| formula | symmetry | functional | result |
|---|---|---|---|
| Ti7PdGe16O48 | P2 | HSE06 | calculated E_g (with SOC) 3.54 eV; crystallographic density D_x 4.27 g/cm^3; energy relative to competing phases 44 meV/atom |
| In2GaAlSb4 | I-4 | HSE06 | calculated E_g (with SOC) 0.62 eV; energy relative to competing phases 6 meV/atom |
| RhAl8In8Cu15S32 | P2 | r2SCANh | calculated E_g (with SOC) 1.71 eV; crystallographic density D_x 4.19 g/cm^3; energy relative to competing phases 26 meV/atom |
| Zn16AuGe8Si8As31 | P1 | r2SCANh | calculated E_g (with SOC) 0.88 eV; crystallographic density D_x 5.15 g/cm^3; energy relative to competing phases 35 meV/atom |
| Ga11In12Ge2P23 | Pm | r2SCANh | calculated E_g (with SOC) 0.62 eV; crystallographic density D_x 4.53 g/cm^3; energy relative to competing phases 61 meV/atom |
| Mo8AuRb8Sb7O48 | C2 | HSE06 | calculated E_g (with SOC) 2.90 eV |
| Sr8LaTa6O24 | P1 | HSE06 | calculated E_g (with SOC) 1.39 eV; crystallographic density D_x 6.44 g/cm^3; energy relative to competing phases 77 meV/atom |
| Ba24LiSb6I29 | Cm | HSEsol | calculated E_g (with SOC) 0.43 eV; crystallographic density D_x 4.49 g/cm^3; energy relative to competing phases 35 meV/atom |
| GaSc31Se32S16 | C2/m | r2SCANh | calculated E_g (with SOC) 1.48 eV; crystallographic density D_x 4.05 g/cm^3; energy relative to competing phases 19 meV/atom |
| Ag16PbMg8Si7Se32 | P-42m | HSEsol | calculated E_g (with SOC) 1.17 eV; crystallographic density D_x 5.07 g/cm^3; energy relative to competing phases 45 meV/atom |
| W3PoTe12O48 | P-1 | r2SCANh | calculated E_g (with SOC) 2.66 eV; crystallographic density D_x 6.78 g/cm^3 |
| Ti7Sn8SbF48 | P4/mmm | HSE06 | calculated E_g (with SOC) 2.37 eV |
| Cd7Mg16Sb2Te23 | P1 | HSEsol | calculated E_g (with SOC) 1.66 eV; crystallographic density D_x 4.52 g/cm^3; energy relative to competing phases 49 meV/atom |
| Lu4Ta11ReO36 | P1 | r2SCANh | calculated E_g (with SOC) 1.51 eV; crystallographic density D_x 9.14 g/cm^3; energy relative to competing phases 19 meV/atom |
| Sr11CdSn12O24 | Amm2 | HSE06+D3 | calculated E_g (with SOC) 1.63 eV; crystallographic density D_x 5.08 g/cm^3; energy relative to competing phases 251 meV/atom |
| CuZn7Ge7TaO24 | P1 | r2SCANh | calculated E_g (with SOC) 1.27 eV; crystallographic density D_x 7.06 g/cm^3; energy relative to competing phases 124 meV/atom |